Formula; Symmetry; Case; Method; Remark; Transverse orbital magnetoresistance Δρ/ρ at Bλ = 100 T nm (averaged over three axes) [%]; Transverse orbital magnetoresistance Δρ/ρ at Bλ = 1000 T nm (averaged over three axes) [%]; Longitudinal orbital magnetoresistance Δρ/ρ at Bℓ = 100 T nm, averaged over three axes [%]; Longitudinal orbital magnetoresistance Δρ/ρ at Bℓ = 1000 T nm, averaged over three axes [%]
GaLi₂Pd; No. 216; r2SCAN-optimized geometry; r2SCAN with spin–orbit coupling + Boltzmann transport with a constant mean free path; not checked against measurements; 0.35; 16; 0.15; 6.0